First-principles data

- oxygen vacancy (V_O) close to the interface between amorphous Al2O3 and amorphous In3GaZn2O8, 0.4 Å into the amorphous Al2O3 from interface 2, total charge +1, reaction: H in the O vacancy → the vacancy + H on a nearby anion: DFT-HSE06 (remark: one path at one site in one model; not checked against measurements) forward barrier height 1.65 eV
- Si dangling bond back-bonded to two Si and one O near the interface of the HfO2/SiO2/Si(001) stack, 0.6 Å into the Si from interface 1, the upper (001) face of Si against SiO2, total charge 0, reaction: Si-H → bare Si + H in a nearby bond: HISS (remark: one path at one site in one model; the same calculation in HSE06 missed its lab check) forward barrier height 3.36 eV
- an O vacancy near the interface of amorphous SiO2 on amorphous InGaZnO4 (model 2), 2.3 Å into the amorphous InGaZnO4 from interface 1, total charge +1, reaction: H in the O vacancy → the vacancy + H on a nearby anion: HISS (remark: one path at one site in one model; may include a change elsewhere in the stack; not checked against measurements) forward barrier height 1.72 eV
- DB_N (back bonds to two Si) near the Si(110)/SiO2 interface (nitrided SiO2), 0.3 Å into the amorphous SiO2 from interface 2, total charge 0, reaction: N-H → bare N + H in a nearby bond: DFT-r2SCAN (remark: one path at one site in one model; not checked against measurements) forward barrier height 3.00 eV, reverse activation energy 1.00 eV, ΔE_rxn 2.00 eV
- a Si dangling bond (backed by two O and one Si) near the interface of SiO2 on Si0.75Ge0.25(110) strained to Si, 1.4 Å into the amorphous SiO2 from interface 1, total charge 0, reaction: Si-H + H′2 → Si-H′ + HH′: HISS (remark: one path at one site in one model; the same calculation in HSE06 missed its lab check) forward barrier height 2.18 eV, reverse activation energy 2.57 eV, ΔE_rxn -0.39 eV
- a C dangling bond (backed by three C, a C on a Si site of the top layer) near the interface of SiO2 on the polar faces of 4H-SiC (model 4), 0.9 Å into the 4H-SiC from interface 1, the Si face, (0001), of 4H-SiC against SiO2, total charge 0, reaction: C• + H2O → C-OH + H: LC-ωPBE (remark: one path at one site in one model; not checked against measurements) forward barrier height 2.55 eV, reverse activation energy 1.15 eV, ΔE_rxn 1.40 eV
- oxygen vacancy (V_O) close to the interface between amorphous HfO2 and amorphous InGa3Zn2O8, 2.0 Å into the amorphous HfO2 from interface 1, total charge +1, reaction: H in the O vacancy → the vacancy + H on a nearby anion: DFT-HSE06 (remark: one path at one site in one model; may include a change elsewhere in the stack; not checked against measurements) forward barrier height 1.57 eV
- N-Si2Ga dangling bond near the polar GaN/Si3N4 interfaces, 1.3 Å into the amorphous Si3N4 from interface 1, the Ga face, (0001), of GaN against Si3N4, total charge 0, reaction: N• + H2 → N-H + H: RPBE (remark: one path at one site in one model; the start was held apart, and is no minimum; the H2 is bound to the site; the released atom ends up bonded, not free; a doubtful saddle; no saddle lies above both ends; not checked against measurements) forward barrier height 0.00 eV
- regular O atom near the a-Al2O3/a-InGa3Zn2O8 interface, 6.5 Å into the amorphous InGa3Zn2O8 from interface 2, total charge +1, reaction: O-H → H on another O, sought towards the channel's middle: HISS (remark: one path at one site in one model; the reactants have a lower arrangement; not checked against measurements) forward barrier height 0.25 eV, ΔE_rxn -0.22 eV
- ordinary Al–O bond in the vicinity of the interface of amorphous HfO2 on amorphous Al2O3, 1.3 Å into the amorphous Al2O3 from interface 1, total charge 0, reaction: Al-O + H2 → Al-H + H-O: RPBE (remark: one path at one site in one model; the bonds that change differ from those named; not checked against measurements) forward barrier height 1.20 eV, reverse activation energy 0.00 eV, ΔE_rxn 1.20 eV
- V_O near the interface of HfO2/SiO2 on Si0.75Ge0.25(001) pseudomorphically strained to Si, 0.3 Å into the Si0.75Ge0.25 from interface 1, the upper (001) face of Si0.75Ge0.25 against SiO2, total charge 0, reaction: Si-Si + H2O → Si-OH + H-Si: HISS (remark: one path at one site in one model; not checked against measurements) forward barrier height 3.52 eV, reverse activation energy 1.91 eV, ΔE_rxn 1.61 eV
- N(Si)2 dangling-bond defect near the interfaces of Si3N4 with the polar faces of Al0.25Ga0.75N, 3.3 Å into the amorphous Si3N4 from interface 1, the metal face, (0001), of Al0.25Ga0.75N against Si3N4, total charge 0, reaction: N-H + H′2 → N-H′ + HH′: r²SCAN+rVV10 (remark: one path at one site in one model; not checked against measurements) forward barrier height 1.82 eV, reverse activation energy 1.82 eV, ΔE_rxn 0.00 eV
- Si dangling bond with two N and one O back bonds near the Si(001)/Si4O5N2 interface, 1.9 Å into the amorphous Si4O5N2 from interface 1, total charge 0, reaction: Si• + HF → Si-F + H: RPBE (remark: one path at one site in one model; the bonds that change differ from those named; the released atom ends up bonded, not free; may include a change elsewhere in the stack; not checked against measurements) forward barrier height 1.07 eV
- O vacancy near the Al2O3/Ga-terminated GaAs(001) interface, 1.1 Å into the amorphous Al2O3 from interface 1, the upper cation-terminated (001) face of GaAs against Al2O3, total charge +1, reaction: H in the O vacancy → the vacancy + H on a nearby anion: DFT-HSE06 (remark: one path at one site in one model; not checked against measurements) forward barrier height 1.40 eV, reverse activation energy 0.74 eV, ΔE_rxn 0.66 eV
- regular Si-O bond near the interface of SiO2 on the polar faces of GaN, 1.3 Å into the amorphous SiO2 from interface 1, the Ga face, (0001), of GaN against SiO2, total charge 0, reaction: Si-O + HF → Si-F + H-O: RPBE (remark: one path at one site in one model; not checked against measurements) forward barrier height 2.00 eV, reverse activation energy 2.19 eV, ΔE_rxn -0.18 eV
- O dangling bond (backed by one Ge) near the interface of GeO2 on Ge(001), 5.0 Å into the amorphous GeO2 from interface 2, total charge 0, reaction: O-H → bare O + H on a nearby anion: DFT-HSE06 (remark: one path at one site in one model; not checked against measurements) forward barrier height 1.97 eV, reverse activation energy 0.21 eV, ΔE_rxn 1.76 eV
- As3≡Ga• dangling bond near the HfO2/GaAs(110) interface, 1.0 Å into the GaAs from interface 2, the lower (110) face of GaAs against HfO2, total charge +1, reaction: Ga-H + H in a bond of the channel → bare Ga + H2: HISS (remark: one path at one site in one model; the bonds that change differ from those named; not checked against measurements) forward barrier height 1.31 eV, reverse activation energy 0.84 eV, ΔE_rxn 0.47 eV